1. threefold-coordinated C atom with one dangling bond and three Si neighbours, near the interface between SiO2 and the polar (0001) and (000-1) faces of 4H-SiC (model no. 2), 0.8 Å into the 4H-SiC from interface 2, the C face, (000-1), of 4H-SiC against SiO2, total charge 0, reaction: C• + H2 → C-H + H: HSE (remark: one path at one site in one model; this method missed its lab check) energy at the top of the minimum-energy path relative to the unreacted neutral dangling bond and isolated H2 0.99 eV, FS energy referenced to the separated reactants, neutral dangling bond and gas-phase H2 0.72 eV, ΔE of reaction, isolated reactants to isolated products 0.15 eV